Formula; Case; Theory; Remark; Result
a-HfO₂ surface, OH coverage 6.7 nm⁻²; reaction O-H* + Hf(NMe2)4 → O-Hf(NMe2)3* + HNMe2 (first ligand exchange), 1.19 nm² cell; r2SCAN+rVV10; one patch of a glass that a learned potential made; "transition-state Bader charge of the reacting O atom -1.34 e; transition-state Bader charge of the reacting H atom 0.57 e; transition-state Bader charge of the reacting Hf atom 2.51 e; transition-state Bader charge of the reacting N atom -1.24 e"
methylated amorphous SiO₂ with 2.8 Si-CH₃/nm² and 1.4 OH/nm² (model of SiOCH); "MoCl5 adsorbed on a full inhibitor layer of butylphosphonic acid (bound by BuPO3H2 + OH* → PC4H10O3* + H2O; 0.7 per nm²), 1.45 nm² cell, gas at 10 Pa"; transition-state theory on optB88-vdW//r2SCAN+rVV10; "not checked against measurements; one patch of a glass that a learned potential made; the slab may have a lower form; with estimated vibrations"; log10 of the equilibrium fractional coverage of the molecular (non-dissociated) precursor state at 400 °C, ignoring its reactions -3.1